Task: estimate the CCSD(T)//ωB97X-D3(BJ) result for the gas-phase dissociation HfCpH3 → HfH3 + Cp (remark: not checked against measurements).
Answer: 0 K bond dissociation energy 5.02 eV

Task: estimate the B2GP-PLYP-D3(BJ)//ωB97X-D3(BJ) result for the vapor-phase elimination of atomic Cl from ZrClBr to give ZrBr (remark: not checked against measurements; a ground state's spin is unsure).
Answer: 0 K bond dissociation energy 5.42 eV

Q: What does r2SCAN-D4//ωB97X-D3(BJ) give for the vapor-phase elimination of atomic F from WSF3 to give WSF2 (remark: not checked against measurements)?
A: The 0 K bond dissociation energy is 5.14 eV.

Q: What does r2SCAN-D4//ωB97X-D3(BJ) give for the vapor-phase elimination of atomic F from WF2Cl4 to give WFCl4 (remark: not checked against measurements)?
A: The 0 K bond dissociation energy is 4.30 eV.

Task: estimate the r2SCAN-D4//ωB97X-D3(BJ) result for the gas-phase dissociation SnF4(thf) → SnF4 + THF (thf: tetrahydrofuran) (remark: not checked against measurements).
Answer: 0 K bond dissociation energy 1.10 eV

Q: What does B2GP-PLYP-D3(BJ)//ωB97X-D3(BJ) give for the vapor-phase elimination of atomic Cl from WH2Cl3 to give WH2Cl2 (remark: not checked against measurements; a structure keeps a stray imaginary mode)?
A: The 0 K bond dissociation energy is 3.64 eV.

Q: What does PBE0-D3(BJ)//ωB97X-D3(BJ) give for the vapor-phase elimination of atomic Cl from SbCl2(SH) to give SbCl(SH) (remark: not checked against measurements)?
A: The 0 K bond dissociation energy is 3.34 eV.

Task: estimate the ωB97M-V//ωB97X-D3(BJ) result for the gas-phase dissociation C5Me5H → C10H15 (SMILES [CH2]C1=C(C)C(C)C(C)=C1C) + H (parent molecule: pentamethylcyclopentadiene) (remark: not checked against measurements).
Answer: 0 K bond dissociation energy 3.62 eV

Task: estimate the PBE0-D3(BJ)//ωB97X-D3(BJ) result for the unimolecular gas-phase decomposition of CF3OCHF2 to CHF2O + CF3 (parent molecule: difluoromethyl trifluoromethyl ether) (remark: not checked against measurements).
Answer: 0 K bond dissociation energy 4.21 eV

Q: What does r2SCAN-D4//ωB97X-D3(BJ) give for the vapor-phase elimination of atomic Br from SiHFClBr to give SiHFCl (remark: not checked against measurements)?
A: The 0 K bond dissociation energy is 4.03 eV.

Q: What does ωB97M-V//ωB97X-D3(BJ) give for the gas-phase dissociation Ru(iPrCp)2 → Ru(iPrCp) + iPrCp (remark: not checked against measurements)?
A: The 0 K bond dissociation energy is 5.97 eV.

Task: estimate the PBE0-D3(BJ)//ωB97X-D3(BJ) result for the gas-phase dissociation Hthd → (CH3)3CC(OH)CHCO + tBu (parent molecule: 2,2,6,6-tetramethyl-3,5-heptanedione (enol)) (remark: not checked against measurements).
Answer: 0 K bond dissociation energy 3.41 eV

Q: What does B2GP-PLYP-D3(BJ)//ωB97X-D3(BJ) give for the gas-phase dissociation WPhF5 → WPhF4 + F (remark: not checked against measurements)?
A: The 0 K bond dissociation energy is 4.10 eV.

Task: estimate the ωB97M-V//ωB97X-D3(BJ) result for the gas-phase dissociation AlH2(NCO) → AlH(NCO) + H (remark: not checked against measurements).
Answer: 0 K bond dissociation energy 3.66 eV

Q: What does B2GP-PLYP-D3(BJ)//ωB97X-D3(BJ) give for the vapor-phase elimination of atomic F from COF2 to give FCO (remark: not checked against measurements)?
A: The 0 K bond dissociation energy is 5.11 eV.

Task: estimate the CCSD(T)//ωB97X-D3(BJ) result for the unimolecular gas-phase decomposition of GeF(NH2)3 to GeF(NH2)2 + NH2 (remark: not checked against measurements).
Answer: 0 K bond dissociation energy 3.89 eV

Q: What does CCSD(T)//ωB97X-D3(BJ) give for the vapor-phase elimination of atomic O from AsOBr3 to give AsBr3 (remark: not checked against measurements)?
A: The 0 K bond dissociation energy is 3.15 eV.

Q: What does CCSD(T)//ωB97X-D3(BJ) give for the vapor-phase elimination of atomic Cl from NiOCl to give NiO (remark: not checked against measurements; some of this molecule's thresholds have a large triples correction)?
A: The 0 K bond dissociation energy is 3.54 eV.

Task: estimate the r2SCAN-D4//ωB97X-D3(BJ) result for the dimer-to-monomer reaction (LiI)2 → LiI + LiI in the vapor phase (remark: not checked against measurements).
Answer: 0 K bond dissociation energy 1.86 eV

Task: estimate the B2GP-PLYP-D3(BJ)//ωB97X-D3(BJ) result for the vapor-phase elimination of atomic Br from SiOClBr to give SiOCl (remark: not checked against measurements).
Answer: 0 K bond dissociation energy 3.56 eV

Q: What does ωB97M-V//ωB97X-D3(BJ) give for the unimolecular gas-phase decomposition of Mo(CO)2(N2) to Mo(CO)(N2) + CO (remark: not checked against measurements; a ground state's spin is unsure)?
A: The 0 K bond dissociation energy is 2.06 eV.

Q: What does r2SCAN-D4//ωB97X-D3(BJ) give for the vapor-phase elimination of atomic Cl from BF2Cl to give BF2 (remark: not checked against measurements)?
A: The 0 K bond dissociation energy is 5.12 eV.

Q: What does CCSD(T)//ωB97X-D3(BJ) give for the vapor-phase elimination of atomic Cl from POCl to give PO (remark: not checked against measurements)?
A: The 0 K bond dissociation energy is 3.69 eV.

Task: estimate the PBE0-D3(BJ)//ωB97X-D3(BJ) result for the gas-phase dissociation TaEtCl3 → TaEtCl2 + Cl (remark: not checked against measurements; a ground state's spin is unsure).
Answer: 0 K bond dissociation energy 4.66 eV